First-principles data

1. amorphous-phase InGaZnO₄, O atom (bonded to 2 In, 1 Ga and 1 Zn; 3.55 Å from the defect) at interstitial H (charge +1; as a hydroxyl; nearest metals Ga at 2.5 Å, Zn at 2.6 Å, Zn at 2.7 Å, In at 2.7 Å and Zn at 3.1 Å): r2SCAN (remark: such values missed their lab check; a learned potential made the glass) ¹⁷O quadrupolar coupling constant C_Q 3.77 MHz, quadrupolar asymmetry parameter ηQ 0.72